First-principles data

| Formula | Space group | Case | Method | Remark | Result |
|---|---|---|---|---|---|
| Sc$_{2}$Co$_{2}$Si | Immm | (100) surface, 3.8 Å film | DFT (PBEsol) | - | surface energy σ 1.93 J m⁻² |
| Zr$_{3}$GeO$_{8}$ | I$\bar{4}$2m | Mo-on-Ge substitution, 1 in 4 | DFT (r2SCAN) | - | total magnetization of the cell 2 μ_B |
| α-K$_{3}$NiO$_{2}$ | - | Ag-on-Ni substitution, 1 in 4 | MVS | - | total magnetization of the cell 3 μ_B; maximum spin magnetic moment on a single atom 0.899 μ_B |
| Ti$_{3}$Rh$_{2}$Pt$_{2}$ | C2/m | - | DFT (r2SCAN) | - | a-axis length 8.532 Å; lattice constant b 3.896 Å; length of lattice vector c 6.538 Å; density 11.66 g/cm³; average nearest-neighbor distance ⟨d$_{NN}$⟩ 2.596 Å; conventional unit-cell parameter β 104.2 ° |
| CaCu4In8 | C2/m | neutral In vacancy (site 2 of 4), 26-atom cell, from the pure elements | DFT (PBEsol) | - | E$_{form}$ 0.36 eV |
| Mo$_{4}$S$_{4}$Se$_{3}$Te | P1 | I-on-S substitution (site 1 of 4), 1 in 8 | HSE06+D3(BJ) | doubtful: the cell isn't fully relaxed | energy of substitution 1.88 eV |
| Zr$_{3}$TiAu$_{4}$In$_{8}$ | I4/mmm | - | SOGGA | - | atomic volume 19.5 A^3/atom |
| Sr$_{6}$RhPt | P$\bar{3}$1c | Ag-on-Pt substitution, 1 in 4 | DFT (LDA) | doubtful: it includes the strain energy of another functional's geometry | energy of substitution 1.50 eV |
| In3AlAs4 | Amm2 | neutral As vacancy (next to 2 Al and 2 In), 32-atom cell | DD-PBE0 | - | computed width of the largest electronic gap close to E$_{F}$ 0.319 eV; total magnetization of the cell 0.999 μ_B; maximum spin magnetic moment on a single atom 0.074 μ_B |
| Sc$_{4}$Rh$_{7}$Ge$_{6}$ | Im$\bar{3}$m | Hf-on-Sc substitution, 1 in 8 | r²SCAN-L | doubtful: it includes the strain energy of another functional's geometry | energy of substitution 0.38 eV |
| dicalcium nitride (Ca$_{2}$N) | R$\bar{3}$m | P-on-N substitution, 1 in 16 | DFT (LDA) | - | DOS near E$_{F}$ (about ±0.4 eV) 0.330 states/eV per atom |
| CuSn4 | Ccce | - | BEEF-vdW | - | DOS near E$_{F}$ (about ±0.4 eV) 0.443 states/eV per atom |
| ZrGe2O6 | C2/c | Sn substituting for Zr, 1 in 4 | HSEsol | - | computed width of the largest electronic gap close to E$_{F}$ 5.328 eV; computed energy of the lowest unoccupied state relative to the highest occupied state 5.328 eV |
| WMoS$_{3}$Se | Cm | neutral Se-on-S antisite (site 2 of 3), 36-atom cell | rVV10 | - | computed width of the largest electronic gap close to E$_{F}$ 0.795 eV; computed energy of the lowest unoccupied state relative to the highest occupied state 0.795 eV |
| Ba$_{3}$MnN$_{3}$ | P6$_{3}$/m | Sr-on-Ba substitution, 1 in 12 | r²SCAN+rVV10 | doubtful: the cells may be in different spin or electronic states, so their differences needn't come from the stated change | DOS near E$_{F}$ (about ±0.4 eV) 0.378 states/eV per atom; spin polarization near the Fermi level 61.67 %; total magnetization of the cell 4.099 μ_B; maximum spin magnetic moment on a single atom 1.127 μ_B |
| HfPtS$_{3}$Se | Pm | isolated sheet, 1 layer | rVV10 | - | computed lowest direct bandgap 1.184 eV |
| Mg$_{2}$Si$_{2}$P$_{3}$As | C2 | S-on-P substitution (site 1 of 2), 16.7% S | LMBJ | - | computed width of the largest electronic gap close to E$_{F}$ 1.514 eV; computed energy of the lowest unoccupied state relative to the highest occupied state 0.000 eV |
| LaY$_{3}$O$_{6}$ | Cm | - | PET-MAD-S 1.6 (machine-learned potential) | - | Θ$_{D}$ (elastic) 380.5 K |
| In$_{8}$Te$_{2}$Se$_{3}$S$_{3}$ | - | N-on-Se substitution (site 3 of 3) in a sheet, 1 in 6 | HSEsol | doubtful | ionization potential (IP) 5.90 eV |
| RaZnPF | P4/nmm | (101) surface, 7.6 Å film | DFT (PBEsol) | - | ionization potential (IP) 4.12 eV |
| CaYAgAl | F-43m | (110) surface, 5.1 Å film | hybrid DFT (HSE06) | - | work function Φ 3.18 eV |
| Ag3In4Sn | P3m1 | neutral Sn-on-Ag antisite (site 1 of 3), 32-atom cell, from the pure elements | PET-OMat-S (machine-learned potential) | - | E$_{form}$ -0.10 eV |
| L12 TaRh$_{3}$ | Pm$\bar{3}$m | (111) surface, 13.3 Å film | r²SCAN+D3(BJ) | - | work function Φ 4.98 eV |
| CsRbCa$_{2}$Bi$_{2}$ | P4mm | neutral Bi vacancy (site 1 of 2), 24-atom cell, from the pure elements | MS0 | doubtful: it includes the strain energy of another functional's geometry | E$_{form}$ 3.26 eV |